{"formula": "lone Al adatom at a square-microfaceted A step on Rh(111)", "xc": "transition-state theory on PBEsol", "remark": "the same calculation in r2SCAN+rVV10 missed its lab check on barriers", "terrace diffusion hop rate per path at 25 °C [s⁻¹]": 2e+09, "terrace diffusion hop rate per path at 100 °C [s⁻¹]": 9.1e+09, "terrace diffusion hop rate per path at 250 °C [s⁻¹]": 5.2e+10, "terrace diffusion hop rate per path at 400 °C [s⁻¹]": 1.4e+11}
{"formula": "single Mg adatom at a densely packed step edge of Au(100)", "xc": "transition-state theory on RPBE with r2SCAN+rVV10's prefactor", "remark": "the same calculation in r2SCAN+rVV10 missed its lab check on barriers", "terrace diffusion hop rate per path at 25 °C [s⁻¹]": 94, "terrace diffusion hop rate per path at 100 °C [s⁻¹]": 14000, "terrace diffusion hop rate per path at 250 °C [s⁻¹]": 4.2e+06, "terrace diffusion hop rate per path at 400 °C [s⁻¹]": 9.9e+07}